| formula | symmetry | system | functional | remark | result |
|---|---|---|---|---|---|
| trigonal Hf3ZrBi2As2 | P3m1 | - | r2SCAN | - | density of states N(E) averaged over approximately E_F ± 0.2 eV 0.256 states/eV per atom |
| Hf2ZnSi | P21/m | (110) surface, 8.9 Å film | PBEsol | - | density of states N(E) averaged over approximately E_F ± 0.2 eV 0.757 states/eV per atom |
| tetragonal YVGe | P4/nmm | (100) facet, 9.6 Å slab | r2SCAN | doubtful | density of states N(E) averaged over approximately E_F ± 0.2 eV 0.667 states/eV per atom; spin polarization P close to the Fermi level 0.11 %; max. atomic spin moment m_s 1.804 μB |
| orthorhombic AgCuNiSn | Ama2 | (010) facet, 13.4 Å slab | r2SCAN | - | density of states N(E) averaged over approximately E_F ± 0.2 eV 0.470 states/eV per atom |
| BaAg2Ge2 | I4/mmm | (100) surface, 4.6 Å film | PBEsol | - | density of states N(E) averaged over approximately E_F ± 0.2 eV 0.693 states/eV per atom |
| orthorhombic WSi2C3 | Imm2 | (100) facet, 6.1 Å slab | PBEsol | - | density of states N(E) averaged over approximately E_F ± 0.2 eV 0.452 states/eV per atom |
| tetragonal NbRh2Al3 | P4/mmm | (110) facet, 6.2 Å slab | PBEsol | - | density of states N(E) averaged over approximately E_F ± 0.2 eV 0.742 states/eV per atom |
| tetragonal HfNiGe2 | P4/nmm | (100) facet, 5.7 Å slab | HSE06 | - | density of states N(E) averaged over approximately E_F ± 0.2 eV 0.412 states/eV per atom |